DFT results

L21 MnFe2Ga (Fm-3m) was studied in HSE06 hybrid DFT (remark: not the ground state), where its density of states within about 0.2 eV of the Fermi level equals 0.612 states/eV per atom, its spin polarisation near the Fermi level equals -64.69 % and its largest spin moment on one atom equals 4.043 μB.

Co3NiGeSi3 (No. 146) was studied in mBEEF, where its density of states within about 0.2 eV of the Fermi level equals 0.381 states/eV per atom.

HfTe (No. 187) was studied in rev-vdW-DF2, where its density of states within about 0.2 eV of the Fermi level equals 0.130 states/eV per atom.

Hf2MoAu (Fm-3m) was studied in GGA-PBEsol, where its density of states within about 0.2 eV of the Fermi level equals 0.761 states/eV per atom, its mean Fermi velocity equals 4.211 10⁵ m/s, its shear modulus (Hill average) equals 59.18 GPa, its Young's modulus (Hill average) equals 159.4 GPa, its elastic constant C11 equals 226.1 GPa and its elastic constant C12 equals 147.2 GPa.

LaCuZn2Al (No. 44) was studied in OFR2, where its density of states within about 0.2 eV of the Fermi level equals 0.681 states/eV per atom.

Within GGA-PBEsol, SrAgIn (No. 12) is found to have a density of states within about 0.2 eV of the Fermi level of 0.576 states/eV per atom, a shear modulus (Hill average) of 17.67 GPa, a Young's modulus (Hill average) of 46.98 GPa, a Drude plasma energy (mean over directions) of 3.637 eV, a resistivity times mean free path, ρλ (mean over directions) of 20.83 10⁻¹⁶ Ω m² and a Poisson's ratio (Hill average) of 0.329.

Within rVV10+SOC, MnTe2 (No. 164) is found to have a density of states within about 0.2 eV of the Fermi level of 0.595 states/eV per atom, a largest spin moment on one atom of 3.225 μB and a largest orbital moment on one atom, in size of 0.077 μB. As measured, MnTe2 (cubic, Pa-3) has an ordered moment of 5 μB (for Mn, 4.2 K).

Within r2SCAN+SOC, TaZnRhAl (No. 216) is found to have a density of states within about 0.2 eV of the Fermi level of 0.542 states/eV per atom and a mean Fermi velocity of 3.813 10⁵ m/s.